DFT results

Within a mean-field microkinetic model on r2SCAN+rVV10//rev-vdW-DF2 (worse than guessing on published processes), the thermal ALD process for NbSi₂ with Nb(CH₃O)₅ as the first precursor and Si₃H₈ as the second reactant on Si-terminated NbSi₂(101̄2) (doses: 10 Pa for 2 s then 100 Pa for 10 s, with 5 s purges) (remark: this model missed its lab check; growth from the precursor alone may be false; the model has no sink for the precursor's carbon, so any that stays limits growth; saturation is unsure, as dense layers rebuild the surface; no growth of NbSi2, with solid SiO2 favoured; that may be false, as this functional puts deposition too far uphill; not yet steady; a gap in growth may be false, as a full layer can jam in the model) is found to have a net Nb gain per ALD cycle at a substrate temperature of 300 °C of 0.00 atoms/nm², a net Si gain per ALD cycle at a substrate temperature of 300 °C of 0.0085 atoms/nm², a net Nb gain per ALD cycle at a substrate temperature of 400 °C of 0.00 atoms/nm² and a net Si gain per ALD cycle at a substrate temperature of 400 °C of 0.0069 atoms/nm².